First-principles data

1. aluminium nitride (AlN), Mg_Al–Ti_Al center, charge +1, spin 1/2, about Cs symmetry, nucleus: Ti with 4 N at 1.88 to 1.93 Å, part of the defect, 4.99 Å from the atom with the most spin: r2SCAN on HSE06 geometries (remark: transition-metal guests' couplings missed their lab check; in a test radical the isotropic part was over 25% off the all-electron value) A_iso(⁴⁷Ti) -0.72 MHz, ⁴⁷Ti anisotropic hyperfine coupling b (A∥ = a + 2b) -0.11 MHz
2. anatase TiO2 [I41/amd], N on O's site next to N on O's site, charge +1, spin 1/2, about Cs symmetry, nucleus: Ti with 5 O at 1.93 to 2.01 Å and 1 N at 2.05 Å, 2.05 Å from the atom with the most spin: r2SCAN on HSE06 geometries (remark: hardly checked against measurements for such a metal; this charge is never the stable one; much of the isotropic part may be the PAW potential's error; the orbital term is left out, and may be large; in a test radical the isotropic part was over 25% off the all-electron value) A_iso(⁴⁷Ti) 7.35 MHz
3. tetragonal strontium titanium oxide [I4/mcm, #140], Pt_Ti center, charge +1, spin 1/2, about C1 symmetry, nucleus: Ti with 6 O at 1.84 to 2.07 Å, 3.98 Å from the atom with the most spin: HSE06 hybrid DFT (remark: hardly checked against measurements for such a metal; some of the distortion may be the host's own) A_iso(⁴⁷Ti) 0.66 MHz, ⁴⁷Ti anisotropic hyperfine coupling b (A∥ = a + 2b) 0.03 MHz
4. β-Si3N4 [P63/m], B on Si's site next to Ti on Si's site, charge 0, spin 1/2, about Cs symmetry, nucleus: Ti with 4 N at 1.86 to 1.96 Å, part of the defect, 1.96 Å from the atom with the most spin: r2SCAN on HSE06 geometries (remark: transition-metal guests' couplings missed their lab check; in a test radical the isotropic part was over 25% off the all-electron value) A_iso(⁴⁷Ti) 6.90 MHz, ⁴⁷Ti anisotropic hyperfine coupling b (A∥ = a + 2b) -1.03 MHz
5. monoclinic hafnium dioxide [P2_1/c, #14], Mg_Hf–Ti_Hf center, charge -1, spin 1/2, about C1 symmetry, nucleus: Ti with 7 O at 1.78 to 2.40 Å, part of the defect, 4.2 Å from the atom with the most spin: HSE06 hybrid DFT (remark: transition-metal guests' couplings missed their lab check; this charge is never the stable one) A_iso(⁴⁷Ti) -0.04 MHz, ⁴⁷Ti anisotropic hyperfine coupling b (A∥ = a + 2b) -0.05 MHz
6. hafnon (hafnium orthosilicate), Ti_Hf center, charge -2, spin 1, about Cs symmetry, nucleus: Ti with 8 O at 2.12 to 2.71 Å, part of the defect and with the most spin: PBEsol on HSE06 geometries (remark: transition-metal guests' couplings missed their lab check; much of the isotropic part may be the PAW potential's error; the orbital term is left out, and may be large) A_iso(⁴⁷Ti) 32.7 MHz
7. bixbyite indium sesquioxide, Mg_In–Ti_In center, charge +1, spin 1/2, on the In site with 6 O at a mean 2.18 Å and the In site with 6 O at a mean 2.19 Å, about C1 symmetry, nucleus: Ti with 6 O at 1.93 to 2.06 Å, part of the defect, 1.93 Å from the atom with the most spin: HSE06 hybrid DFT (remark: transition-metal guests' couplings missed their lab check; a lower, rearranged state exists; much of the isotropic part may be the PAW potential's error; the orbital term is left out, and may be large) A_iso(⁴⁷Ti) 5.93 MHz
8. monoclinic zirconium oxide [P2_1/c, #14], Ti_Zr–V_O center, charge -1, spin 1/2, on the O site with 3 Zr at a mean 2.09 Å, about C1 symmetry, nucleus: Ti with 6 O at 2.04 to 2.40 Å, part of the defect and with the most spin: PBEsol on HSE06 geometries (remark: transition-metal guests' couplings missed their lab check; much of the isotropic part may be the PAW potential's error; the orbital term is left out, and may be large) A_iso(⁴⁷Ti) 17.5 MHz